Calculated properties

When a neutral vacant In site (site 1 of 4) in Al3In4Sb7 in #8 (42-atom supercell) is calculated with r2SCAN+rVV10 (remark: doubtful: the moment doesn't fit the electron count, so bands are partly filled on this k-mesh), the net magnetic moment of the simulation cell (spin only) is 0.556 μ_B and the maximum atom-resolved spin moment is 0.092 μ_B.